formula; symmetry; system; functional; remark; result
CuTa2O6(100) slab; P-1; 7.3 Å film; DFT (PBEsol); not the ground state; largest local magnetic moment (spin contribution) 0.607 Bohr magnetons
Pt5Zn; P4/mmm; Ni substituting for Pt (site 2 of 3), 1 in 20; r2SCAN+SOC; -; density of states within about 0.4 eV of the Fermi energy 1.002 states/eV per atom
TiBi2(101) slab; I4/mcm; 8.9 Å film; MACE-MPA-0 (machine-learned potential); -; E_surf 0.56 J/m2
TiMoSe4; Cm; 2D sheet, 4 layers; r2SCAN+D3(BJ); -; density of states within about 0.2 eV of the Fermi energy 0.527 states/eV per atom